With SevenNet-0+D3(BJ) (machine-learned potential), we obtain for AuFRb$_2$ (R$\bar{3}$m, #166) a formation enthalpy of -1.37 eV atom⁻¹.

Calculations on As$_3$In$_5$PSb (Imm2, #44) with DFT-PBEsol yield a Debye temperature derived from elastic moduli of 232.8 K.

Calculations on GeTiZr (P4/nmm, #129) with DFT-PBEsol yield a formation enthalpy of -0.51 eV atom⁻¹.

With SevenNet-0 (machine-learned potential), we obtain for B$_2$BaO$_6$Y (R$\bar{3}$, #148) (at the lattice parameters of BaScB$_2$O$_6$) a minimum optical phonon frequency ω$_{min}$ at the Γ point (imaginary modes negative) of -28.49 1/cm.

With r²SCAN+D3(BJ), we obtain for Sn4GeS4Se6 (P3m1) a cell parameter a of 3.715 Å, a cell length c of 30.45 Å, a ρ of 5.245 g/cm^3 and a mean NN distance of 2.615 Å.

With DFT (r2SCAN), we obtain for NTi$_3$ (P6$_3$22, #182) (remark: doubtful) a resistivity ρ at 300 K of 89.3 uOhm cm.

With BEEF-vdW, we obtain for Al6P5As (C222) an electron effective mass of 0.34 m0.

With PBEsol+DMFT, we obtain for AlFe (Imma, #74) (under 6 GPa pressure) (remark: doubtful: the cells may differ in a second way, such as a distortion that only some of them made, so their differences needn't come from the stated change) a largest long-lived d-shell local moment in the paramagnetic state of 0.964 Bohr magnetons, a largest instantaneous d-electron local moment of 1.910 Bohr magnetons and a mass enhancement factor of 2.579.

Calculations on Cu2Ga2Te3Se (C2) with DFT (r2SCAN) yield an aggregate shear-wave velocity V$_S$ of 2.227 km s⁻¹ and a Debye temperature derived from elastic moduli of 249.8 K.

With hybrid DFT (HSE06), we obtain for InAl5As3Sb3 (P3m1) (-1.5% biaxial strain in the (11-20) plane, other dimensions held) a calculated E$_{gap}$ of 1.11 eV.

With DFT-PBEsol, we obtain for MgO$_4$Se (I$\bar{4}$, #82) a G$_{VRH}$ of 6.37 GPa, a VRH Young's modulus of 16.33 GPa, a stiffness matrix element C11 of 27.11 GPa, a stiffness matrix element C12 of 0.02 GPa and a stiffness matrix element C13 of 10.38 GPa.

Calculations on CdIrNiPb (F$\bar{4}$3m, #216) with hybrid DFT (HSE06) (remark: without LO-TO splitting) yield an ω$_{max}$(Γ) of 154 1/cm.